According to PBEsol + dilute-defect thermodynamics with r²SCAN vibrations, Al on Ni's site in Ni5Al3 (Cmmm) (site of multiplicity 4 and symmetry 2mm, with the a axis shorter than b) (remark: not checked against measurements) has a log10 of the equilibrium concentration per lattice site at 400 °C (stoichiometric crystal) of -11.7, a log10 of the equilibrium concentration per lattice site at 400 °C (0.2 at.% excess Al) of -10.4 and a log10 of the equilibrium concentration per lattice site at 400 °C (0.2 at.% excess Ni) of -13.0.
According to RPBE + dilute-defect thermodynamics with r²SCAN vibrations, a Zr antisite on the Si site (Zr_Si) in ZrSi (Cmcm, no. 63) (remark: not checked against measurements) has a log10 of the equilibrium concentration per lattice site at 400 °C (stoichiometric crystal) of -34.6, a log10 of the equilibrium concentration per lattice site at 400 °C (0.2 at.% excess Si) of -51.4 and a log10 of the equilibrium concentration per lattice site at 400 °C (0.2 at.% excess Zr) of -9.0.